Relaxed structures from a DFT study of the reaction SbCl3(g) → SbCl2* + Cl* (dissociative adsorption) at the two atoms of one dimer (bare Ge and bare Ge) on otherwise H-covered Ge(001)-2×1

They can include metastable forms and reference structures, such as a clean host or a free molecule. Learned potentials proposed many of the starting structures, and made any amorphous part.

A slab (Cl3Ge112H46Sb), relaxed in r2SCAN+rVV10 with the first 64 atoms held:
162
Lattice="16.001 0 0 0 16.001 0 0 0 27.5" pbc="T T F"
H 2 0.829 6
H 6 0.829 6
H 10.001 0.829 6
H 14.001 0.829 6
H 2 3.171 6
H 6 3.171 6
H 10.001 3.171 6
H 14.001 3.171 6
H 2 4.829 6
H 6 4.829 6
H 10.001 4.829 6
H 14.001 4.829 6
H 2 7.171 6
H 6 7.171 6
H 10.001 7.171 6
H 14.001 7.171 6
H 2 8.83 6
H 6 8.83 6
H 10.001 8.83 6
H 14.001 8.83 6
H 2 11.172 6
H 6 11.172 6
H 10.001 11.172 6
H 14.001 11.172 6
H 2 12.83 6
H 6 12.83 6
H 10.001 12.83 6
H 14.001 12.83 6
H 2 15.172 6
H 6 15.172 6
H 10.001 15.172 6
H 14.001 15.172 6
Ge 2 2 7
Ge 6 2 7
Ge 10.001 2 7
Ge 14.001 2 7
Ge 2 6 7
Ge 6 6 7
Ge 10.001 6 7
Ge 14.001 6 7
Ge 2 10.001 7
Ge 6 10.001 7
Ge 10.001 10.001 7
Ge 14.001 10.001 7
Ge 2 14.001 7
Ge 6 14.001 7
Ge 10.001 14.001 7
Ge 14.001 14.001 7
Ge 0 2 8.414
Ge 4 2 8.414
Ge 8.001 2 8.414
Ge 12.001 2 8.414
Ge 0 6 8.414
Ge 4 6 8.414
Ge 8.001 6 8.414
Ge 12.001 6 8.414
Ge 0 10.001 8.414
Ge 4 10.001 8.414
Ge 8.001 10.001 8.414
Ge 12.001 10.001 8.414
Ge 0 14.001 8.414
Ge 4 14.001 8.414
Ge 8.001 14.001 8.414
Ge 12.001 14.001 8.414
Ge 4.031 -0.001 9.823
Ge 7.967 0.001 9.821
Ge 12.033 0 9.823
Ge 15.971 0.001 9.822
Ge 4.028 3.997 9.816
Ge 7.972 4 9.82
Ge 12.038 3.999 9.82
Ge 15.97 4 9.823
Ge 4.03 8.002 9.823
Ge 7.971 8.002 9.823
Ge 12.036 8.003 9.825
Ge 15.971 8.001 9.825
Ge 4.025 12.001 9.822
Ge 7.967 12.001 9.821
Ge 12.032 11.998 9.827
Ge 15.968 12 9.824
Ge 9.998 0.003 11.145
Ge 2.001 3.997 11.148
Ge 10.008 3.996 11.143
Ge 2 8.002 11.153
Ge 10.003 8.009 11.151
Ge 1.996 11.996 11.154
Ge 9.996 12.001 11.151
Ge 2 15.997 11.15
Ge 14.003 0.001 11.319
Ge 5.996 3.989 11.306
Ge 14.003 4.002 11.324
Ge 6.001 8.005 11.318
Ge 14.003 8.005 11.327
Ge 5.996 12.008 11.313
Ge 14.003 11.997 11.327
Ge 6 15.999 11.321
Ge 2.001 1.997 12.511
Ge 10.002 2.001 12.512
Ge 2.007 5.997 12.509
Ge 10.013 6.001 12.501
Ge 1.991 9.999 12.523
Ge 9.998 10.003 12.529
Ge 1.998 13.997 12.515
Ge 9.993 14.006 12.505
Ge 5.999 1.998 12.78
Ge 14.004 2.001 12.784
Ge 5.987 5.988 12.754
Ge 14.014 6.004 12.788
Ge 5.989 10.013 12.775
Ge 14.009 9.999 12.802
Ge 5.999 14 12.785
Ge 14.004 14.003 12.78
Ge 8.104 5.956 14.023
Ge 0.122 1.997 14.074
Ge 3.883 1.996 14.071
Ge 8.118 1.998 14.07
Ge 11.884 1.999 14.072
Ge 0.133 6 14.075
Ge 3.891 5.993 14.065
Ge 11.89 5.998 14.078
Ge 0.121 9.99 14.103
Ge 3.882 10.003 14.07
Ge 8.095 10.046 14.078
Ge 11.887 10.026 14.09
Ge 0.118 13.995 14.077
Ge 3.881 13.997 14.073
Ge 8.119 13.999 14.073
Ge 11.88 14.006 14.051
Ge 8.716 7.979 15.243
Ge 8.754 -0.001 15.331
Ge 0.76 3.997 15.332
Ge 3.256 3.997 15.332
Ge 8.748 3.997 15.334
Ge 11.242 3.998 15.334
Ge 0.792 7.985 15.345
Ge 3.281 7.995 15.325
Ge 11.228 8.012 15.332
Ge 0.752 12 15.349
Ge 3.249 11.999 15.339
Ge 11.261 12.032 15.348
Ge 0.754 15.997 15.334
Ge 3.249 15.998 15.333
Ge 11.249 15.998 15.327
Ge 8.767 12.02 15.363
H 0.219 0 16.777
H 3.786 -0.001 16.774
H 8.219 0.002 16.773
H 0.225 4 16.775
H 3.793 4 16.773
H 8.201 4.021 16.769
H 11.774 4.008 16.78
H 0.307 7.944 16.799
H 3.822 7.992 16.763
H 0.222 12.011 16.792
H 3.793 12 16.777
H 8.212 12.023 16.795
H 11.831 12.095 16.767
H 11.788 15.991 16.768
Cl 7.878 7.813 17.267
Cl 13.869 9.528 17.303
Sb 11.998 8.174 17.874
Cl 10.537 9.952 18.407

A slab (Cl3Ge112H46Sb), relaxed in r2SCAN+rVV10 with the first 64 atoms held:
162
Lattice="16.001 0 0 0 16.001 0 0 0 27.5" pbc="T T F"
H 2 0.829 6
H 6 0.829 6
H 10.001 0.829 6
H 14.001 0.829 6
H 2 3.171 6
H 6 3.171 6
H 10.001 3.171 6
H 14.001 3.171 6
H 2 4.829 6
H 6 4.829 6
H 10.001 4.829 6
H 14.001 4.829 6
H 2 7.171 6
H 6 7.171 6
H 10.001 7.171 6
H 14.001 7.171 6
H 2 8.83 6
H 6 8.83 6
H 10.001 8.83 6
H 14.001 8.83 6
H 2 11.172 6
H 6 11.172 6
H 10.001 11.172 6
H 14.001 11.172 6
H 2 12.83 6
H 6 12.83 6
H 10.001 12.83 6
H 14.001 12.83 6
H 2 15.172 6
H 6 15.172 6
H 10.001 15.172 6
H 14.001 15.172 6
Ge 2 2 7
Ge 6 2 7
Ge 10.001 2 7
Ge 14.001 2 7
Ge 2 6 7
Ge 6 6 7
Ge 10.001 6 7
Ge 14.001 6 7
Ge 2 10.001 7
Ge 6 10.001 7
Ge 10.001 10.001 7
Ge 14.001 10.001 7
Ge 2 14.001 7
Ge 6 14.001 7
Ge 10.001 14.001 7
Ge 14.001 14.001 7
Ge 0 2 8.414
Ge 4 2 8.414
Ge 8.001 2 8.414
Ge 12.001 2 8.414
Ge 0 6 8.414
Ge 4 6 8.414
Ge 8.001 6 8.414
Ge 12.001 6 8.414
Ge 0 10.001 8.414
Ge 4 10.001 8.414
Ge 8.001 10.001 8.414
Ge 12.001 10.001 8.414
Ge 0 14.001 8.414
Ge 4 14.001 8.414
Ge 8.001 14.001 8.414
Ge 12.001 14.001 8.414
Ge 4.031 0 9.823
Ge 7.967 -0.001 9.821
Ge 12.033 -0.001 9.822
Ge 15.971 -0.001 9.822
Ge 4.025 4 9.822
Ge 7.967 4.001 9.821
Ge 12.032 4.003 9.827
Ge 15.968 4.001 9.823
Ge 4.03 7.999 9.823
Ge 7.97 8 9.823
Ge 12.035 7.998 9.825
Ge 15.97 8 9.824
Ge 4.028 12.004 9.816
Ge 7.972 12.001 9.82
Ge 12.039 12.001 9.82
Ge 15.97 12.001 9.823
Ge 2.001 12.004 11.147
Ge 10.008 12.005 11.143
Ge 9.999 15.999 11.144
Ge 2 0.004 11.151
Ge 1.996 4.004 11.153
Ge 9.996 4.001 11.152
Ge 2 7.999 11.153
Ge 10.003 7.993 11.151
Ge 6 0.002 11.321
Ge 14.004 -0.001 11.319
Ge 5.996 3.993 11.313
Ge 14.003 4.004 11.327
Ge 6.001 7.996 11.319
Ge 14.003 7.995 11.328
Ge 5.997 12.012 11.306
Ge 14.004 11.999 11.324
Ge 1.998 2.004 12.515
Ge 9.994 1.995 12.505
Ge 1.99 6.002 12.522
Ge 9.996 5.999 12.53
Ge 2.007 10.005 12.508
Ge 10.014 10 12.502
Ge 2.001 14.004 12.512
Ge 10.003 14.001 12.511
Ge 6 2.001 12.785
Ge 14.004 1.997 12.78
Ge 5.989 5.988 12.775
Ge 14.01 6.002 12.802
Ge 5.988 10.013 12.754
Ge 14.013 9.997 12.788
Ge 5.999 14.003 12.78
Ge 14.005 14 12.784
Ge 8.104 10.046 14.023
Ge 0.118 2.006 14.077
Ge 3.881 2.004 14.073
Ge 8.12 2.002 14.074
Ge 11.881 1.993 14.051
Ge 0.121 6.012 14.104
Ge 3.881 5.997 14.069
Ge 8.094 5.955 14.081
Ge 11.887 5.973 14.088
Ge 0.133 10.001 14.074
Ge 3.891 10.008 14.065
Ge 11.891 9.999 14.079
Ge 0.122 14.004 14.074
Ge 3.883 14.004 14.071
Ge 8.119 14.004 14.068
Ge 11.885 14.001 14.072
Ge 8.72 8.023 15.243
Ge 0.754 0.004 15.334
Ge 3.249 0.003 15.333
Ge 8.755 0 15.331
Ge 11.25 0.002 15.327
Ge 0.752 4.001 15.349
Ge 3.249 4.002 15.339
Ge 11.262 3.969 15.345
Ge 0.791 8.016 15.345
Ge 3.28 8.006 15.324
Ge 11.231 7.985 15.333
Ge 0.761 12.003 15.332
Ge 3.256 12.003 15.332
Ge 8.748 12.005 15.333
Ge 11.243 12.001 15.335
Ge 8.768 3.981 15.364
H 3.786 0.001 16.774
H 11.789 0.009 16.768
H 11.833 3.91 16.763
H 0.222 3.989 16.791
H 3.793 4.003 16.777
H 8.216 3.976 16.796
H 3.82 8.009 16.762
H 0.307 8.055 16.799
H 0.225 11.999 16.775
H 3.794 12.003 16.772
H 8.2 11.985 16.768
H 11.774 11.996 16.781
H 0.22 15.999 16.777
H 8.22 15.996 16.773
Cl 13.87 6.489 17.313
Cl 7.893 8.199 17.271
Sb 11.981 7.822 17.88
Cl 10.533 6.03 18.397

A slab (Cl3Ge112H46Sb), relaxed in r2SCAN+rVV10 with the first 64 atoms held:
162
Lattice="16.001 0 0 0 16.001 0 0 0 27.5" pbc="T T F"
H 2 0.829 6
H 6 0.829 6
H 10.001 0.829 6
H 14.001 0.829 6
H 2 3.171 6
H 6 3.171 6
H 10.001 3.171 6
H 14.001 3.171 6
H 2 4.829 6
H 6 4.829 6
H 10.001 4.829 6
H 14.001 4.829 6
H 2 7.171 6
H 6 7.171 6
H 10.001 7.171 6
H 14.001 7.171 6
H 2 8.83 6
H 6 8.83 6
H 10.001 8.83 6
H 14.001 8.83 6
H 2 11.172 6
H 6 11.172 6
H 10.001 11.172 6
H 14.001 11.172 6
H 2 12.83 6
H 6 12.83 6
H 10.001 12.83 6
H 14.001 12.83 6
H 2 15.172 6
H 6 15.172 6
H 10.001 15.172 6
H 14.001 15.172 6
Ge 2 2 7
Ge 6 2 7
Ge 10.001 2 7
Ge 14.001 2 7
Ge 2 6 7
Ge 6 6 7
Ge 10.001 6 7
Ge 14.001 6 7
Ge 2 10.001 7
Ge 6 10.001 7
Ge 10.001 10.001 7
Ge 14.001 10.001 7
Ge 2 14.001 7
Ge 6 14.001 7
Ge 10.001 14.001 7
Ge 14.001 14.001 7
Ge 0 2 8.414
Ge 4 2 8.414
Ge 8.001 2 8.414
Ge 12.001 2 8.414
Ge 0 6 8.414
Ge 4 6 8.414
Ge 8.001 6 8.414
Ge 12.001 6 8.414
Ge 0 10.001 8.414
Ge 4 10.001 8.414
Ge 8.001 10.001 8.414
Ge 12.001 10.001 8.414
Ge 0 14.001 8.414
Ge 4 14.001 8.414
Ge 8.001 14.001 8.414
Ge 12.001 14.001 8.414
Ge 4.034 0 9.825
Ge 7.97 0 9.824
Ge 12.036 0 9.821
Ge 15.973 0 9.82
Ge 4.027 4 9.822
Ge 7.966 4.002 9.825
Ge 12.033 4 9.822
Ge 15.966 4.001 9.823
Ge 4.027 8 9.822
Ge 7.971 8.001 9.822
Ge 12.041 8 9.821
Ge 15.969 8.001 9.821
Ge 4.027 12.001 9.822
Ge 7.966 11.999 9.825
Ge 12.033 12 9.822
Ge 15.966 12 9.823
Ge 10.004 0 11.146
Ge 1.997 4 11.149
Ge 9.999 3.993 11.149
Ge 10.005 8 11.143
Ge 1.997 12.001 11.149
Ge 9.999 12.008 11.149
Ge 2.002 0 11.15
Ge 1.998 8 11.152
Ge 6.003 0 11.325
Ge 14.006 0 11.315
Ge 5.996 3.995 11.322
Ge 13.998 4.004 11.323
Ge 5.999 8.001 11.316
Ge 14.007 8 11.324
Ge 5.995 12.006 11.322
Ge 13.998 11.997 11.323
Ge 2.001 2 12.513
Ge 10.008 1.996 12.513
Ge 1.999 5.999 12.513
Ge 10.048 6.003 12.513
Ge 1.999 10.002 12.514
Ge 10.049 9.997 12.512
Ge 2.001 14 12.512
Ge 10.008 14.005 12.513
Ge 6.001 2.001 12.792
Ge 14.004 1.998 12.775
Ge 5.975 6.004 12.779
Ge 13.982 6.001 12.787
Ge 5.975 9.997 12.779
Ge 13.982 9.999 12.786
Ge 6.001 14 12.792
Ge 14.004 14.003 12.774
Ge 8.108 5.948 14.049
Ge 8.108 10.055 14.048
Ge 0.117 2 14.069
Ge 3.88 2.001 14.077
Ge 8.127 1.998 14.074
Ge 11.894 2.005 14.069
Ge 0.104 5.997 14.058
Ge 3.869 6.003 14.092
Ge 11.891 6.103 14.124
Ge 11.892 9.898 14.124
Ge 0.104 10.004 14.057
Ge 3.868 9.997 14.093
Ge 0.117 14.001 14.069
Ge 3.879 14 14.077
Ge 8.127 14.004 14.074
Ge 11.894 13.997 14.068
Ge 9.092 8.002 14.984
Ge 0.749 0 15.331
Ge 3.244 0 15.335
Ge 8.767 0.001 15.338
Ge 11.264 0 15.33
Ge 0.743 4.003 15.329
Ge 3.238 3.997 15.342
Ge 8.808 3.985 15.336
Ge 11.301 4.031 15.308
Ge 0.719 8 15.314
Ge 3.205 8 15.343
Ge 0.742 11.998 15.329
Ge 3.237 12.004 15.342
Ge 8.809 12.017 15.335
Ge 11.302 11.97 15.307
Ge 11.513 8.001 15.75
H 0.212 -0.001 16.772
H 3.78 0 16.778
H 8.23 0 16.779
H 11.797 0.001 16.773
H 0.203 4.002 16.769
H 3.768 3.993 16.786
H 8.254 4.015 16.77
H 11.797 3.994 16.764
H 0.182 8 16.756
H 3.686 7.998 16.797
H 0.202 11.998 16.769
H 3.766 12.011 16.786
H 8.256 11.984 16.769
H 11.799 12.008 16.763
Sb 7.555 8.012 17.403
Cl 6.027 9.788 17.504
Cl 6.041 6.227 17.551
Cl 8.292 8.046 19.626
